Calculated properties

Calculations on missing oxygen atom in an amorphous InGaZnO4 network quenched at 270 K/ps (168-atom supercell, sample 1) with DFT (r2SCAN) (remark: a learned potential made the glass; not checked against measurements; the RPA puts such levels lower in energy; corrected for the glass's own relaxation) yield an EC − ε(+2/0) with each charge state at its lowest-energy site of -0.35 eV.